DFT results

* NaNbO3 [R3m]: LDA (remark: doubtful: the cell is unstable against strain in DFT) c11 264.9 GPa, c12 135.8 GPa, c13 125.1 GPa, c33 241.4 GPa, c44 -29.93 GPa
* monoclinic MgZnSi2N4 [#4], +1.5% biaxial strain in the (001) plane, other dimensions held: PBEsol hole eff. mass (directional harmonic avg.) 1.317 m₀, energy difference ΔE with respect to the unstrained lattice 6.227 meV per atom, avg. in-plane stress (+ = tension) 6.378 GPa
* tetragonal NbO2 [#141], -1% biaxial strain in the (110) plane: PBEsol near-Fermi-level density of states (DOS, window half-width ≈ 0.2 eV) 0.240 states/eV per atom, energy difference ΔE with respect to the unstrained lattice 2.248 meV per atom, avg. in-plane stress (+ = tension) -2.800 GPa
* Fe2AsI, sheet, +0.5% uniaxial strain in its plane, at right angles to a shortest lattice vector: PBE near-Fermi-level density of states (DOS, window half-width ≈ 0.2 eV) 0.598 states/eV per atom, spin polarization around the Fermi energy -9.05 %, largest atomic spin magnetic moment 2.501 μ_B, energy difference ΔE with respect to the unstrained lattice 0.066 meV per atom, uniaxial membrane stress (negative in compression) 0.168 N/m
* orthorhombic Al4P3As [#38]: LDA (remark: without LO-TO splitting) highest phonon wavenumber at q = 0 (without LO–TO splitting) 431 cm-1
* orthorhombic HfTi3Si4 [#47], +1.5% biaxial strain in the (001) plane: SevenNet-l3i5 (machine-learned potential) energy difference ΔE with respect to the unstrained lattice 2.046 meV per atom, avg. in-plane stress (+ = tension) 1.368 GPa
* TiVO4 [Cmmm]: PBEsol volume 10.0 A^3/atom
* tetragonal VHfZrNbO8 [#82]: r²SCAN volume 10.8 A^3/atom